{"formula": "K2Ge2CS (11-20)", "sg": "P3m1, #156", "case": "5.2 Å thin film", "xc": "PBE+D3(BJ)", "remark": "doubtful: it includes the strain energy of another functional's geometry", "surface energy γ [J m-2]": 0.10}
{"formula": "NaTl-type LiCd (111)", "case": "11.5 Å thin film", "xc": "rSCAN", "remark": "doubtful: it includes the strain energy of another functional's geometry", "surface energy γ [J m-2]": 1.17}
{"formula": "PtNiSiGe", "sg": "P21", "case": "(001) surface, 14.1 Å film", "xc": "PET-OMat-S (machine-learned potential)", "surface energy γ [J m-2]": 0.95}
{"formula": "CuAl3 (111)", "sg": "Pm-3m, #221", "case": "9.1 Å thin film", "xc": "PBEsol", "remark": "doubtful: it includes the strain energy of another functional's geometry", "surface energy γ [J m-2]": 0.92}
{"formula": "α-cristobalite SiO2 (100)", "sg": "P4_32_12, #96", "case": "10.1 Å thin film", "xc": "BKS (force field)", "surface energy γ [J m-2]": 2.83, "observed": "SiO2 (phase not stated): mean surface energy = 0.307 J/m² (silica)"}
{"formula": "Li3As (11-20)", "sg": "P6/mmm, #191", "case": "4.5 Å thin film", "xc": "PET-OMAD-S+D3(BJ) (machine-learned potential)", "surface energy γ [J m-2]": 0.70}
{"formula": "AuCu3-type YIn3", "sg": "Pm-3m", "case": "(111) surface, 5.3 Å film", "xc": "rVV10", "remark": "doubtful: it includes the strain energy of another functional's geometry", "surface energy γ [J m-2]": 0.86}
{"formula": "zinc-blende InP (110)", "sg": "F-43m, #216", "case": "6.2 Å thin film", "xc": "WC", "remark": "doubtful: it includes the strain energy of another functional's geometry", "surface energy γ [J m-2]": 0.73, "observed": "surface energy = 0.86 J/m² (single crystal, (110) face, indentation bend fracture)"}
{"formula": "SrPbCuO3", "sg": "Imm2", "case": "(100) surface, 7.0 Å film", "xc": "MACE-MPA-0 (machine-learned potential)", "surface energy γ [J m-2]": 0.46}
{"formula": "Ga3NAs2 (100)", "sg": "Imm2, #44", "case": "5.7 Å thin film", "xc": "PBE", "surface energy γ [J m-2]": 0.59}
{"formula": "α-CTa2 (11-20)", "sg": "P-3m1, #164", "case": "4.6 Å thin film", "xc": "r2SCAN", "remark": "doubtful: it includes the strain energy of another functional's geometry", "surface energy γ [J m-2]": 3.61}
{"formula": "Sc2CO", "sg": "R-3m", "case": "(10-10) surface, 4.6 Å film", "xc": "LDA", "remark": "doubtful: it includes the strain energy of another functional's geometry", "surface energy γ [J m-2]": 2.89}
{"formula": "CsCl-type CaCd (110)", "case": "10.7 Å thin film", "xc": "PET-OMat-S (machine-learned potential)", "surface energy γ [J m-2]": 0.52}
{"formula": "Li2CaSiO4 (100)", "sg": "I-42m, #121", "case": "7.5 Å thin film", "xc": "PBEsol", "surface energy γ [J m-2]": 1.11}
{"formula": "PbGeSSe (100)", "sg": "Pmn2_1, #31", "case": "6.1 Å thin film", "xc": "PBEsol", "surface energy γ [J m-2]": 0.44}
{"formula": "CuSnO2 (100)", "sg": "P4/nmm, #129", "case": "3.8 Å thin film", "xc": "SevenNet-l3i5 (machine-learned potential)", "surface energy γ [J m-2]": 0.42}